PBEsol predicts that randomly distributed Ti vacancies in Al3Ti intermetallic (I4/mmm, #139) (DO22 structure, 3.1 defects/100 lattice sites = 12% of Ti positions) has a d_min(Ti–Ti) of 3.77 Å, a closest Ti···Al contact of 2.68 Å and a d_min(Al–Al) of 2.64 Å.
PBEsol gives Ti randomly substituted for Si in titanium silicide TiSi2 (Fddd, #70) (2.9 defects per 100 lattice sites, i.e. 4% of the Si sublattice) a d_min(Ti–Ti) of 2.60 Å, a closest Ti···Si contact of 2.49 Å and a d_min(Si–Si) of 2.45 Å.
PBEsol predicts that randomly distributed Ti vacancies in titanium carbide TiC (Fm-3m, #225) (5.8 defects per 100 lattice sites, i.e. 12% of the Ti sublattice) (remark: many defects may have changed form on relaxing; some light atoms bonded to each other) has a d_min(Ti–Ti) of 2.90 Å, a closest Ti···C contact of 1.97 Å and a d_min(C–C) of 1.29 Å.
PBEsol gives Si randomly substituted for Ti in titanium silicide TiSi (Pnma, #62) (6.2 defects per 100 lattice sites, i.e. 12% of the Ti sublattice) (remark: many defects may have changed form on relaxing) a d_min(Ti–Ti) of 3.03 Å, a closest Ti···Si contact of 2.46 Å and a d_min(Si–Si) of 2.26 Å.
PBEsol gives randomly placed Al atoms on Ti sites in Al2Ti (Cmmm) (6.2 per 100 lattice sites, or 19% of the Ti sites) a d_min(Ti–Ti) of 2.92 Å, a closest Ti···Al contact of 2.67 Å and a d_min(Al–Al) of 2.67 Å.